DFT results

Crystal  System  Functional  Remark  E_th (thermochemical, 0 K) [eV]
gas-phase ion-pair formation e⁻ + Sn(dmamp) → Sn⁻ + dmamp⁺ (rearranged) + e⁻  dmamp: 1-dimethylamino-2-methyl-2-propoxo  PBE0-D3(BJ)//ωB97X-D3(BJ)  not checked against measurements  7.18